First-principles data

SiO2 film on the Si(110) substrate, O atom (bonded to 2 Si at 1.63 to 1.67 Å with an angle of 127°; 3.3 Å from the defect's centre; 0.9 Å into the amorphous SiO2 from the interface) at a Si dangling bond (backed by three Si, a centre of the Pb family) (charge 0; spin moment 1 μB; 0.9 Å into the Si from the interface) in a stack | HSE (remark: one small model of the interface) | intrinsic-atomic-orbital (IAO) charge of O (ground state): -0.90 e